DFT results

[PBEsol ΔSCF on r²SCAN geometries] cubic Y2O3 (space group Ia-3), Ge on Y's site next to interstitial H, charge 0, on the Y site with 6 O at 2.28 Å, atom: O with 1 H at 1.00 Å and 3 Y at 2.27 to 2.39 Å, 1.0 Å from the defect (remark: such values missed their lab check): ΔE_B(O 1s) relative to the perfect crystal = 1.41 eV
[LAK ΔSCF on r²SCAN geometries] Mo(110)/a-SiO2/Mo(110) (+1.8 O/nm²), O atom (bonded to 1 B at 1.39 Å, 1 Si at 1.64 Å and 1 Mo at 2.38 Å; bonded to the added B; 2.3 Å into the amorphous SiO2 from the electrode's outer plane) at interstitial B (1.7 Å into the amorphous SiO2 from the electrode's outer plane) in a stack (remark: atoms' shifts narrowly missed their lab check; one small model of the interface; the stack has a lower, rebuilt form; includes a wider rearrangement of the stack; the shift's zero is unsure by a few tenths of an eV): O 1s BE shift (reference: mean peak position in defect-free amorphous SiO2, 3–5.5 Å from the metal) = 0.02 eV
[LAK ΔSCF on r²SCAN geometries] amorphous InGaZnO_x (In/Ga/Zn molar ratio 1/3/6), O atom (neighbours Zn at 1.95 Å (which has 4 O), In at 2.11 Å (6 O), In at 2.13 Å (5 O)), defect-free quenched configuration #7 (remark: not checked against measurements; a learned potential made the glass): O 1s BE shift vs. mean O BE of the defect-free film = -1.22 eV
[PBEsol ΔSCF on r²SCAN geometries] alpha-alumina (space group R-3c), zirconium-gallium pair (Zr_Al–Ga_Al), charge +1, atom: O with 2 Al at 1.87 to 1.88 Å, 1 Ga at 2.10 Å and 1 Zr at 2.14 Å, 2.1 Å from the defect (remark: such values missed their lab check): ΔE_B(O 1s) relative to the perfect crystal = 0.25 eV
[r²SCAN ΔSCF on HSE06 geometries] model 2 of the GeO2/Ge(001) interface, O atom (bonded to 2 Ge at 1.75 to 1.76 Å with an angle of 121°; 2.1 Å from the defect's centre; 0.7 Å into the amorphous GeO2 from the interface) at a Ge dangling bond (backed by two O and one Ge) with added F (charge 0; 1.7 Å into the amorphous GeO2 from the interface) in a stack (remark: atoms' shifts narrowly missed their lab check; one small model of the interface): O 1s BE shift (reference: mean peak position inside the amorphous GeO2, defect absent) = -0.89 eV
[r²SCAN ΔSCF] amorphous InGaZnO_x (In/Ga/Zn molar ratio 2/1/1), O atom (neighbours Ga at 1.88 Å (which has 4 O), Zn at 1.98 Å (4 O), Zn at 2.15 Å (5 O), In at 2.23 Å (6 O)), defect-free quenched configuration #8 (remark: not checked against measurements; a learned potential made the glass): O 1s BE shift vs. mean O BE of the defect-free film = -0.27 eV
[LAK ΔSCF on r²SCAN geometries] amorphous HfO2 between TiN(001) electrodes, O atom (bonded to 3 Hf at 2.04 to 2.28 Å; 3.4 Å from the defect's centre; 5.2 Å into the amorphous HfO2 from the electrode's outer plane) at N on O's site (2.4 Å into the amorphous HfO2 from the electrode's outer plane) in a stack (remark: atoms' shifts narrowly missed their lab check; one small model of the interface; the stack has a lower, rebuilt form; includes a wider rearrangement of the stack; the shift's zero is unsure by a few tenths of an eV): O 1s BE shift (reference: mean peak position in defect-free amorphous HfO2, 3–5.5 Å from the metal) = -0.11 eV
[r²SCAN ΔSCF on HSE06 geometries] amorphous In2O3 with an amorphous HfO2 overlayer, O atom (bonded to 1 H at 1.00 Å, 1 Hf at 2.22 Å and 2 In at 2.31 to 2.35 Å; bonded to the added H; 0.7 Å into the amorphous In2O3 from the interface) at interstitial H (charge +1; 1.0 Å into the amorphous In2O3 from the interface) in a stack (remark: atoms' shifts narrowly missed their lab check; one small model of the interface): O 1s BE shift (reference: mean peak position inside the amorphous In2O3, defect absent) = 1.46 eV
[HSE06 ΔSCF on r²SCAN geometries] monoclinic zirconia, silicon-silicon pair (Si_Zr–Si_Zr), charge 0, atom: O with 2 Si at 1.67 to 1.87 Å and 1 Zr at 2.31 Å, 1.7 Å from the defect (remark: such values missed their lab check): oxygen 1s core-electron binding energy minus its value at the same site in the defect-free lattice = 1.16 eV, O 1s core-level shift with respect to the site-averaged pristine bulk value = 0.91 eV
[r²SCAN ΔSCF on HSE06 geometries] Al2O3/4H-SiC(0001) interface, O atom (bonded to 3 Al at 1.79 to 1.80 Å; 2.0 Å from the defect's centre; 3.0 Å into the amorphous Al2O3 from the interface at the Si face (0001) of 4H-SiC) at interstitial H (charge -1; 2.9 Å into the amorphous Al2O3 from the interface at the Si face (0001) of 4H-SiC) in a stack (remark: atoms' shifts narrowly missed their lab check; one small model of the interface; includes a wider rearrangement of the stack): O 1s BE shift (reference: mean peak position inside the amorphous Al2O3, defect absent) = -2.36 eV
[HSE06 ΔSCF on r²SCAN geometries] In-Ga-O in the amorphous phase (In:Ga at. ratio 2:1), O atom (of a hydroxyl; neighbours In at 2.19 Å (which has 6 O), In at 2.20 Å (6 O), In at 2.34 Å (4 O); H at 0.974 Å; 0.97 Å from the defect) at interstitial H (charge -1; as a hydroxyl; nearest metals In at 2.5 Å, Ga at 2.6 Å, In at 2.6 Å, In at 2.7 Å and In at 3.3 Å) (remark: a learned potential made the glass; metals trap two of the electrons, and in HSE06 such forms are almost never as stable as charge +1; without the cell's charged background, about 0.2 eV higher per unit of positive charge): O 1s BE shift vs. mean O BE of the defect-free film = 0.96 eV
[r²SCAN ΔSCF on HSE06 geometries] amorphous ZrO2 on amorphous Al2O3, O atom (bonded to 3 Zr at 2.07 to 2.23 Å; 3.2 Å from the defect's centre; 5.9 Å into the amorphous ZrO2 from the other interface) at an O vacancy (charge 0; 5.7 Å into the amorphous ZrO2 from the interface) in a stack (remark: atoms' shifts narrowly missed their lab check; one small model of the interface; includes a wider rearrangement of the stack): O 1s BE shift (reference: mean peak position inside the amorphous ZrO2, defect absent) = -0.08 eV
[PBEsol ΔSCF on HSE06 geometries] amorphous HfO2 on amorphous InGaZnO4, O atom (bonded to 1 H at 0.97 Å, 1 Zn at 2.04 Å and 2 In at 2.12 to 2.32 Å; bonded to the added H; 5.4 Å into the amorphous InGaZnO4 from the interface) at interstitial H (charge +1; 5.8 Å into the amorphous InGaZnO4 from the interface) in a stack (remark: atoms' shifts narrowly missed their lab check; one small model of the interface): O 1s chemical shift relative to the same atom in the absence of the defect = 2.39 eV, O 1s binding-energy shift excluding final-state screening, vs. the same atom with no defect = 1.65 eV, final-state component of the O 1s CLS vs. the same atom in the defect-free cell = 0.74 eV
[PBEsol ΔSCF on HSE06 geometries] amorphous In3GaZn2O8 with an amorphous HfO2 overlayer, O atom (bonded to 4 Hf at 2.07 to 2.78 Å; 4.7 Å from the defect's centre; 4.0 Å into the amorphous HfO2 from the interface) at an O vacancy (charge +2; 0.4 Å into the amorphous HfO2 from the interface) in a stack (remark: atoms' shifts narrowly missed their lab check; one small model of the interface; includes a wider rearrangement of the stack; atoms move off their sites): O 1s BE shift (reference: mean peak position inside the amorphous HfO2, defect absent) = 0.38 eV, O 1s ΔBE (initial-state part, ref. mean BE inside a-HfO2 without the defect) = 0.47 eV, core-hole relaxation contribution to the O 1s chemical shift vs. the defect-free a-HfO2 interior average = -0.09 eV
[LAK ΔSCF on r²SCAN geometries] m-phase ZrO2(010) film between TiN(001) contacts with 5.5 added oxygen atoms per square nanometer, O atom (bonded to 3 Zr at 2.02 to 2.12 Å; 3.5 Å from the defect's centre; 4.2 Å into the monoclinic ZrO2(010) from the electrode's outer plane) at interstitial F (2.1 Å into the monoclinic ZrO2(010) from the electrode's outer plane) in a stack (remark: atoms' shifts narrowly missed their lab check; one small model of the interface; includes a wider rearrangement of the stack): O 1s chemical shift relative to the same atom in the absence of the defect = 0.34 eV
[r²SCAN ΔSCF on r²SCAN+rVV10 geometries] SiO2(101) (α-cristobalite, single SiOH: 4.9 nm⁻²), O atom (in CH3O3Zn; bonded to C, O and Zn) of the adsorbed product of the step O-ZnMe* + O3 → O-Zn(OOOMe)* (earlier: ZnMe2 binds at O-H and loses Me as CH4), adsorbed at a surface density of 0.61 × 10¹⁴ per cm² (remark: not checked against measurements; the product may have lower forms; less sure, as electrons probably drifted into a level that the hole pulls down): O 1s BE shift (reference: O attached to O in O3 vapor) = -1.97 eV, final-state effect on the oxygen 1s core-level shift from oxygen bonded to another O atom in an isolated O3 molecule = -1.65 eV
[r²SCAN ΔSCF on HSE06 geometries] non-crystalline Al2O3 on the (-201) plane of beta-phase Ga2O3, O atom (bonded to 1 H at 0.97 Å and 3 Ga at 1.92 to 2.21 Å; bonded to the added H; 5.8 Å into the β-Ga2O3 from the interface) at an O vacancy with added 2 H (charge +2; 2.4 Å into the β-Ga2O3 from the interface) in a stack (remark: atoms' shifts narrowly missed their lab check; one small model of the interface; the glass has partly ordered): O 1s core-level shift (CLS) relative to the mean line inside the defect-free β-Ga2O3 = 2.71 eV
[r²SCAN ΔSCF] hexagonal lanthanum oxide (space group P-3m1), bismuth incorporated on the lanthanum sublattice (Bi_La), charge -2, atom: O with 1 Bi at 2.48 Å and 5 La at 2.54 to 2.77 Å, 2.5 Å from the defect (remark: such values missed their lab check; metastable, as the same atoms form a lower defect): oxygen 1s core-electron binding energy minus its value at the same site in the defect-free lattice = 0.05 eV, O 1s core-level shift with respect to the site-averaged pristine bulk value = -0.21 eV, initial-state contribution to the O 1s core-level shift relative to the same site in the perfect crystal = 0.23 eV, final-state contribution to the O 1s core-level shift relative to the same site in the perfect crystal = -0.18 eV
[HSE06 ΔSCF on r²SCAN geometries] Ga-Zn-O in the amorphous phase (Ga:Zn at. ratio 1:1), O atom (neighbours Ga at 1.89 Å (which has 4 O), Ga at 1.89 Å (4 O), Zn at 2.09 Å (5 O), Zn at 2.16 Å (4 O)), defect-free quenched configuration #5 (remark: not checked against measurements; a learned potential made the glass): O 1s BE shift vs. mean O BE of the defect-free film = 0.48 eV
[HSE06 ΔSCF on r²SCAN geometries] In-Ga-O in the amorphous phase (In:Ga at. ratio 1:5), O atom (neighbours Ga at 1.84 Å (which has 4 O), Ga at 1.84 Å (4 O), Ga at 1.96 Å (5 O); 2.37 Å from the defect) at an O vacancy (charge +2; the missing O was bonded to 3 Ga; nearest metals Ga at 2.1 Å, Ga at 2.3 Å, Ga at 2.7 Å, Ga at 2.7 Å and Ga at 3.8 Å) (remark: not checked against measurements; a learned potential made the glass; without the cell's charged background, about 0.2 eV higher per unit of positive charge): O 1s BE shift vs. mean O BE of the defect-free film = 0.58 eV
[LAK ΔSCF on r²SCAN geometries] In-Zn-O in the amorphous phase (In:Zn at. ratio 1:3), O atom (of a hydroxyl; neighbours Zn at 2.05 Å (which has 4 O), In at 2.23 Å (6 O), In at 2.27 Å (4 O); H at 0.974 Å; 0.97 Å from the defect) at interstitial H (charge -1; as a hydroxyl; nearest metals In at 2.6 Å, Zn at 2.7 Å, In at 2.7 Å, Zn at 2.9 Å and Zn at 2.9 Å) (remark: a learned potential made the glass; it may ionize in a larger cell; metals trap two of the electrons, and in HSE06 such forms are almost never as stable as charge +1; includes a lasting rearrangement of the glass; without the cell's charged background, about 0.2 eV higher per unit of positive charge): O 1s BE shift vs. mean O BE of the defect-free film = 1.63 eV
[r²SCAN ΔSCF on HSE06 geometries] Al2O3 layer on the (0001) surface of Al0.25Ga0.75N, O atom (bonded to 3 Al at 1.84 to 1.86 Å; 2.7 Å from the defect's centre; 5.0 Å into the amorphous Al2O3 from the interface at the Ga face (0001) of Al0.25Ga0.75N) at an O vacancy (charge +2; 3.6 Å into the amorphous Al2O3 from the interface at the Ga face (0001) of Al0.25Ga0.75N) in a stack (remark: atoms' shifts narrowly missed their lab check; one small model of the interface; the glass has partly ordered; includes a wider rearrangement of the stack): O 1s chemical shift relative to the same atom in the absence of the defect = 1.32 eV
[LAK ΔSCF on r²SCAN geometries] In-Zn-O in the amorphous phase (In:Zn at. ratio 1:5), O atom (neighbours Zn at 1.95 Å (which has 4 O), Zn at 1.96 Å (4 O), Zn at 2.17 Å (5 O), In at 2.18 Å (6 O); 3.18 Å from the defect) at an O vacancy holding one H (charge +1; as H on metal; the missing O was bonded to 4 Zn; nearest metals Zn at 1.9 Å, Zn at 2.0 Å, Zn at 2.1 Å, Zn at 3.1 Å and Zn at 3.1 Å) (remark: not checked against measurements; a learned potential made the glass; without the cell's charged background, about 0.2 eV higher per unit of positive charge): O 1s BE shift vs. mean O BE of the defect-free film = -0.62 eV
[r²SCAN ΔSCF on r²SCAN+rVV10 geometries] Cu(111) (clean surface), O atom (bonded to C; O-C 1.16 Å; one of 3 alike) of intact adsorbed Ni(CO)4, adsorbed at a surface density of 1.14 × 10¹⁴ per cm² (remark: not checked against measurements): O 1s BE shift (after adding the work function of the surface without adsorbates, reference: O attached to C in Ni(CO)4 vapor) = -3.58 eV, O 1s BE shift, initial-state part (adsorbate-free surface WF added, reference: O bonded to C in gas-phase Ni(CO)4) = -0.17 eV, electronic relaxation part of the work-function-corrected oxygen 1s XPS shift vs. O attached to C in Ni(CO)4 vapour (Φ of the adsorbate-free surface added) = -3.41 eV
[HSE06 ΔSCF] Si(001)–HfO2 interface, O atom (bonded to 1 P at 1.66 Å and 1 Si at 1.68 Å with an angle of 148°; bonded to the added P; at the interface) at a Si dangling bond (backed by two Si and one O) with P in place of the Si (charge 0; 0.4 Å into the Si from the interface) in a stack (remark: atoms' shifts narrowly missed their lab check; one small model of the interface): O 1s chemical shift relative to the same atom in the absence of the defect = 0.12 eV
[HSE06 ΔSCF on r²SCAN geometries] In-Zn-O in the amorphous phase (In:Zn at. ratio 1:1), O atom (neighbours Zn at 1.89 Å (which has 3 O), Zn at 1.99 Å (4 O), Zn at 2.10 Å (6 O), In at 2.19 Å (6 O); 2.65 Å from the defect) at an O vacancy (charge 0; the missing O was bonded to 1 In and 3 Zn; nearest metals In at 1.9 Å, Zn at 2.0 Å, Zn at 2.3 Å, Zn at 2.4 Å and In at 2.9 Å) (remark: not checked against measurements; a learned potential made the glass; it may ionize in a larger cell): O 1s BE shift vs. mean O BE of the defect-free film = 0.04 eV
[HSE06 ΔSCF on r²SCAN geometries] amorphous InGaZnO_x (In/Ga/Zn molar ratio 5/1/3), O atom (of a hydroxyl; neighbours Zn at 2.05 Å (which has 5 O), In at 2.15 Å (5 O), In at 2.21 Å (5 O); H at 0.995 Å; 0.99 Å from the defect) at interstitial H (charge -1; as a hydroxyl; nearest metals In at 2.5 Å, In at 2.5 Å, Zn at 2.5 Å, In at 2.6 Å and In at 2.7 Å) (remark: a learned potential made the glass; it may ionize in a larger cell; metals trap two of the electrons, and in HSE06 such forms are almost never as stable as charge +1; includes a lasting rearrangement of the glass; without the cell's charged background, about 0.2 eV higher per unit of positive charge): O 1s BE shift vs. mean O BE of the defect-free film = 1.21 eV
[r²SCAN ΔSCF on HSE06 geometries] amorphous Al2O3 with an amorphous HfO2 overlayer, O atom (bonded to 4 Hf at 2.06 to 2.51 Å; 2.6 Å from the defect's centre; 4.3 Å into the amorphous HfO2 from the interface) at an O vacancy (charge -2; spin moment 2 μB; 5.1 Å into the amorphous HfO2 from the interface) in a stack (remark: atoms' shifts narrowly missed their lab check; one small model of the interface; the mean of any spin-split line; includes a wider rearrangement of the stack): O 1s chemical shift relative to the same atom in the absence of the defect = -0.33 eV
[PBEsol ΔSCF on r²SCAN geometries] monoclinic HfO2 (space group P21/c), S on O's site next to interstitial H, charge +3, on the O site with 3 Hf at 2.04 to 2.14 Å, atom: O with 1 H at 0.98 Å, 3 Hf at 2.23 to 2.29 Å, 1 O at 2.55 Å and 1 S at 2.61 Å, 1.0 Å from the defect (remark: such values missed their lab check): oxygen 1s core-electron binding energy minus its value at the same site in the defect-free lattice = 2.35 eV, O 1s core-level shift with respect to the site-averaged pristine bulk value = 2.11 eV
[r²SCAN ΔSCF] amorphous Ga-Zn oxide (Ga:Zn = 2:1), O atom (neighbours Ga at 1.84 Å (which has 4 O), Ga at 1.89 Å (3 O), Zn at 2.05 Å (4 O); 2.44 Å from the defect) at an O vacancy (charge 0; the missing O was bonded to 2 Ga and 1 Zn; nearest metals Ga at 1.4 Å, Ga at 1.7 Å, Zn at 2.1 Å, Ga at 3.5 Å and Ga at 3.8 Å) (remark: not checked against measurements; a learned potential made the glass): O 1s BE shift vs. mean O BE of the defect-free film = -0.31 eV
[r²SCAN ΔSCF on r²SCAN+rVV10 geometries] H-capped Si(110) with H bonded 1:1 to the top-layer Si atoms, O atom (bonded to Ru, and to Si of the surface; one of 2 alike) of intact adsorbed RuO4, adsorbed at a surface density of 0.80 × 10¹⁴ per cm² (remark: not checked against measurements; at best metastable, as a reacted form is lower; a bond of the surface opens; less sure, as electrons probably drifted into a level that the hole pulls down): O 1s binding energy minus that of O bonded to Ru in gaseous RuO4 = -3.51 eV, screening contribution to the O 1s binding energy shift with respect to O bound to Ru in gaseous RuO4 = -1.58 eV
[HSE06 ΔSCF] amorphous Al2O3 on amorphous SiO2, O atom (bonded to 1 H at 0.96 Å and 2 Al at 1.80 to 1.88 Å; bonded to the added H; 3.0 Å into the amorphous Al2O3 from the interface) at an O vacancy with added 2 H (charge +4; 2.4 Å into the amorphous Al2O3 from the interface) in a stack (remark: atoms' shifts narrowly missed their lab check; one small model of the interface; includes a wider rearrangement of the stack; an unsure alignment; atoms move off their sites; the passivant doesn't stay bonded at the defect): O 1s BE shift (reference: mean peak position inside the amorphous Al2O3, defect absent) = 3.79 eV